Computed values

crystal & space group & system & theory & remark & surface energy γ [J m⁻²] & measured \\
\hline
NiCdSb4 & P21/c, no. 14 & (001) surface plane, 6.6 Å thin film & PBE & - & 0.25 & - \\
BaCa2F6 & P-3m1 & (10-10) surface, 3.5 Å film & SevenNet-l3i5 (machine-learned potential) & - & 0.39 & - \\
face-centered cubic Pd & - & (111) surface plane, 13.4 Å thin film & PBE & doubtful: it includes the strain energy of another functional's geometry & 1.31 & Pd (fcc, Fm-3m): mean surface energy 2.1 J/m² \\
Ca4PSbO & I4mm & (100) surface, 4.5 Å film & PBEsol & - & 0.71 & - \\
ordered Hf0.5Ti0.5N & P4/mmm, no. 123 & (110) surface plane, 6.6 Å thin film & rev-vdW-DF2 & - & 1.73 & - \\
Ni2Al5 & C2/m, no. 12 & (100) surface plane, 4.4 Å thin film & EAM (force field) & - & 1.47 & - \\
ordered In0.5Al0.5Sb & R3m, no. 160 & (11-20) surface plane, 6.7 Å thin film & PET-OMat-S (machine-learned potential) & - & 0.43 & - \\
ordered Zr0.5Ti0.5Si & Pmc21, no. 26 & (010) surface plane, 5.2 Å thin film & SevenNet-l3i5 (machine-learned potential) & - & 1.96 & - \\
TiNbO4 & Cmmm, no. 65 & (100) surface plane, 9.9 Å thin film & PET-OMat-S (machine-learned potential) & - & 0.78 & - \\
WMo6 & C2/m & (110) surface, 4.3 Å film & PET-OMat-S (machine-learned potential) & - & 2.86 & - \\
InTe & I4/mcm, no. 140 & (101) surface plane, 8.1 Å thin film & LDA & doubtful: it includes the strain energy of another functional's geometry & 0.49 & - \\
NiCuAl2 & P4/mmm, no. 123 & (110) surface plane, 4.1 Å thin film & PBEsol & - & 1.52 & - \\